Calculated properties

LaAc3Fe4O12 (space group R-3c) by r2SCAN linear response, mean field → linear-response MFA antiferromagnetic transition temperature T_N 946 K
F6 Ni1 Pd1 Rb2 (space group P4/mmm), transition: Néel by r2SCAN linear response, mean field → linear-response MFA antiferromagnetic transition temperature T_N 718 K
Co1 H3 Mg1 (space group Pm-3m) by r2SCAN linear response, mean field → linear-response MFA antiferromagnetic transition temperature T_N 1331 K
Cu3 Fe4 Ho1 O12 (space group Im-3) by r2SCAN linear response, mean field → linear-response MFA antiferromagnetic transition temperature T_N 845 K
NaFeO2 (space group Pmc21) by r2SCAN linear response, mean field → linear-response MFA antiferromagnetic transition temperature T_N 1401 K
Mn1 Rb1 Te3 Y1 (space group Cmcm) by r2SCAN linear response, mean field → linear-response MFA antiferromagnetic transition temperature T_N 194 K
Ba3 Co3 O8 (space group P2_1), transition: Néel by r2SCAN+U linear response → linear-response MFA antiferromagnetic transition temperature T_N 762 K, θCW (linear response) -665 K, magnon band width W_mag (linear-response method) 124 meV, spin-wave velocity (linear response) 27.4 km s⁻¹
C2 Ca3 Cu2 K2 O10 (space group Cmce) by r2SCAN linear response, mean field → linear-response MFA antiferromagnetic transition temperature T_N 403 K